DFT results

InGaZnO4 (indium gallium zinc oxide) in P2/m, zinc-vacancy pair (Zn_Ga–V_Ga), ordered cation arrangement, net magnetization 1 μB (q = -1), 0 μB (q = -2) by DD-r2SCAN (remark: one charge is never the lowest (negative U); the spin is unsure; the pair isn't bound at some charges; such values missed their lab check) => vertical photoionization energy (electron release from charge -2) 2.88 eV, vertical emission energy if radiative (hole capture at charge -2) 1.20 eV
HF2⁻ attack on a Si(OH)2F-OSiH3 cluster representing SiO2 with Si–O bond rupture in aqueous medium, no additional explicit waters, 1 M etchant, associative pathway by ωB97M-V/C-PCM//B3LYP-D4 (remark: this method missed its lab check; the change with temperature is unreliable; with so few waters the barrier may be far off) => log10 of the Eyring rate per bond in s⁻¹ (80 °C, 1 mol/L of etchant) 7.3
rutile TiO2 in P42/mnm, Zn on Ti's site, charge -1, spin 1/2, about Cs symmetry, nucleus: O with 3 Ti at 1.91 to 2.04 Å, 2.77 Å from the atom with the most spin, mean of 2 alike by PBEsol on HSE06 geometries (remark: this charge is never the stable one) => isotropic ¹⁷O hyperfine coupling a -2.23 MHz, axial ¹⁷O hyperfine coupling b (A∥ = a + 2b) -5.05 MHz, quadrupole coupling eQVzz/h of ¹⁷O 1.13 MHz, net spin on the atom (in its Voronoi cell) 0.031 electrons
diamond cubic Si in Fd-3m, aluminum-gold pair (Al_Si–Au_Si), charge 0, spin 1, about C3v symmetry, nucleus: Si with 4 Si at 2.35 to 2.36 Å, 7.73 Å from the atom with the most spin, mean of 6 alike by HSE06 hybrid DFT (remark: the ground state is unsure) => net spin on the atom (in its Voronoi cell) 0.013 electrons, net s spin on the atom (in its PAW sphere) 0.001 electrons, net p spin on the atom (in its PAW sphere) 0.005 electrons, net d spin on the atom (in its PAW sphere) 0.001 electrons
amorphous oxide with a metal composition of In:Ga:Zn = 2:1:3, O atom (bonded to 2 In and 2 Zn; 2.61 Å from the defect) at an O vacancy holding one H (charge +1; as H on metal; the missing O was bonded to 4 In; nearest metals In at 2.1 Å, In at 2.2 Å, In at 2.4 Å, In at 2.7 Å and Zn at 3.0 Å) by HSE06 on r2SCAN geometries (remark: such values missed their lab check; a learned potential made the glass) => quadrupole coupling C_Q of ¹⁷O 2.69 MHz
Zr2Al2O7 (amorphous), reaction Al-O + HCl → Al-Cl + H-O of one molecule with one Al-O bond, local environment of one typical 1.83 Å bond: 4 O around the attacked Al, 3 Al and 1 Zr around the departing O, with angles of 92°, 101° and 110° to the bond at the latter by r2SCAN+rVV10 (remark: this method missed its lab check on reaction energies; a learned potential made the glass; other bonds change too; the search is unsure in glasses with a metal; the molecule falls apart with no barrier; the attacked bond doesn't fully break; includes a lasting rearrangement of the glass) => free energy of reaction (each gas at 1 bar, 25 °C) 2.48 eV, free energy of reaction (each gas at 1 bar, 400 °C) 3.10 eV, free energy of reaction (each gas at 1 bar, 900 °C) 3.90 eV
(101)-oriented alpha-cristobalite SiO2 with 4.9 Q3 Si-OH surface sites per nm², band of the Hf-H stretch of HfH bonded to four O (one mode per cell) at the reacting site after the step O-Hf(OMe)3* → O-HfH(OMe)2* + H2C=O (earlier: Hf(OMe)4 monomer binds at O-H and loses OMe as MeOH), cell covering 1.6 square nanometres by rev-vdW-DF2 (remark: such values missed their lab check in r2SCAN+rVV10; the product may have lower forms) => harmonic wavenumber 1682 cm-1
gas-phase reaction Ru(OH)2F3 + H2O → Ru(OH)3F2 + HF by ωB97X-D3(BJ) => Ru-F distance (reacting bond in the first reactant) 1.92 Å, Ru-F Mayer bond order (reacting bond in the first reactant) 0.73, Hirshfeld charge on the Ru in the first reactant 0.90 e, H-O distance (reacting bond in the second reactant) 0.96 Å, H-O Mayer bond order (reacting bond in the second reactant) 1.00
a-InZnO (In:Zn = 1:2), O atom (bonded to 1 In and 3 Zn; 3.64 Å from the defect) at interstitial H (charge -1; as a hydroxyl; nearest metals Zn at 2.3 Å, In at 2.4 Å, Zn at 2.5 Å, Zn at 2.6 Å and In at 3.1 Å) by r2SCAN meta-GGA (remark: such values missed their lab check; a learned potential made the glass; it may ionize in a larger cell; metals trap two of the electrons, and in HSE06 such forms are almost never as stable as charge +1; includes a lasting rearrangement of the glass) => quadrupole coupling C_Q of ¹⁷O -1.50 MHz, field-gradient asymmetry η 0.87
a-InZnO (In:Zn = 1:3), Zn atom (with a share of the trapped electrons; neighbours O at 1.92 and 1.94 Å; nearest metal Zn at 2.39 Å; 1.74 Å from the defect) at an O vacancy with one H 3.9 Å away (charge -1; as H on metal; the missing O was bonded to 1 In and 3 Zn; the metals nearest to the vacant site are Zn at 1.5 Å, Zn at 1.7 Å, Zn at 1.8 Å, Zn at 2.6 Å and Zn at 2.9 Å) by HSE06 ΔSCF on r2SCAN geometries (remark: not checked against measurements; a learned potential made the glass; metals trap two of the electrons, and in HSE06 such forms are almost never as stable as charge +1; without the cell's charged background, about 0.2 eV higher per unit of positive charge) => core-level Zn 2p binding-energy shift (relative to its element's mean in the defect-free film) 0.47 eV
Nb substituting for one Mo atom at a depth of 1.2 Å in Si-terminated hexagonal MoSi2(10-11) by RPBE on rescaled rev-vdW-DF2 geometries (remark: the same calculation in rev-vdW-DF2 missed its lab check on pure metals) => substitution energy (Nb taken from solid Nb, Mo returned to solid Mo) -0.11 eV, segregation energy (from the like site 4.6 Å deep, negative if this site is favored) 0.04 eV
silicon vacancy with 3 added hydrogen atoms near the interface of HfO2 on silicon(001), 3.1 Å deep in Si, interface 1, top HfO2/Si(001) interface by r2SCAN meta-GGA (remark: one site in one model; includes a wider rearrangement of the stack; its rebonding leaves an atom further out short of a bond; not checked against measurements) => passivation reaction energy (negative if exothermic) exchanging atoms with H2 molecules (Fermi level at mid-gap of Si) -1.63 eV
polar Pca2₁ HfO2 containing La on 6.25% of cation sites together with compensating O-site vacancies on 1.56% of O sites, (001) film under +1% biaxial strain, one quasirandom Hf30La2O63 supercell, lowest of the unconstrained polarization-reversal paths found, 32 f.u. reversed by DFT-LDA (remark: not checked against measurements) => switching barrier 34.5 meV per formula unit
one palladium atom incorporated on the aluminum sublattice of RhAl at 4.3 Å below the Al/Rh-terminated (110) face by RPBE on rescaled rev-vdW-DF2 geometries (remark: the same calculation in rev-vdW-DF2 missed its lab check on pure metals) => substitution energy (Pd taken from solid Pd, Al returned to solid Al) 2.41 eV
gas-phase dissociation BMe2(CH2SiMe3)⁺ → BMe2⁺ + CH2SiMe3 by ωB97M-V//ωB97X-D3(BJ) (remark: not checked against measurements) => dissociation energy at 0 K 1.47 eV
transition state of the gas-phase oxidative addition Ir(EtCp)(CO) + CH3CH2I → Ir(C2H5)(EtCp)I(CO), on the singlet potential energy surface by ωB97X-D3(BJ) => C-I distance (breaking bond) 2.42 Å, C-I Mayer bond order (breaking bond) 0.70, Ir-C distance (forming bond) 2.77 Å, Ir-C Mayer bond order (forming bond) 0.24, Ir-I distance (forming bond) 2.64 Å, Ir-I Mayer bond order (forming bond) 0.56